Computed values

1. amorphous In-Ga-Zn-O (In:Ga:Zn = 1:3:6), O atom (of those within 4 Å) whose 1s level changes most at an O vacancy (charge +2): r²SCAN with half a core hole (remark: such values missed their lab check; a learned potential made the glass; some sites aren't minima in HSE06; most sites include a lasting rearrangement of the glass) first-moment (centroid) shift ΔE of the O K-edge absorption versus the same atom in the defect-free host, mean for the 3 sites coordinated to 1 Ga and 2 Zn 0.06 eV, first-moment (centroid) shift ΔE of the O K-edge absorption versus the same atom in the defect-free host, mean for the 6 sites coordinated to 1 Ga and 3 Zn -0.25 eV, ΔE$_{centroid}$(O K-edge), defect minus pristine at the same atom, mean of 4 sites bonded to 1 In, 1 Ga and 1 Zn -0.09 eV, ΔE$_{centroid}$(O K-edge), defect minus pristine at the same atom, mean of 7 sites bonded to 1 In, 1 Ga and 2 Zn -0.09 eV, first-moment (centroid) shift ΔE of the O K-edge absorption versus the same atom in the defect-free host, mean for the 3 sites coordinated to 1 In and 3 Zn 0.05 eV, averaged shift in the mean absorption energy of the O K edge relative to the same atom without the defect, 3 sites bonded to 4 Zn -0.17 eV
2. amorphous InGaZnO4 of low density (5.53 g/cm³), O atom (of those within 4 Å) whose 1s level changes most at an O vacancy (charge 0): r²SCAN with a full core hole (remark: such values missed their lab check; a learned potential made the glass; some sites may ionize in a larger cell; some sites include a lasting rearrangement of the glass) 32-site average of the O K-edge NEXAFS centroid shift with respect to the same atom in the defect-free cell 0.02 eV, O K-edge absorption centroid shift relative to the same atom without the defect, minimum over 32 sites -0.26 eV, O K-edge absorption centroid shift relative to the same atom without the defect, maximum over 32 sites 0.39 eV, 1σ spread in the O K-edge centroid shift across 32 sites 0.18 eV, first-moment (centroid) shift ΔE of the O K-edge absorption versus the same atom in the defect-free host, mean for the 5 sites coordinated to 2 Ga and 1 Zn 0.09 eV, first-moment (centroid) shift ΔE of the O K-edge absorption versus the same atom in the defect-free host, mean for the 5 sites coordinated to 2 In and 1 Ga 0.02 eV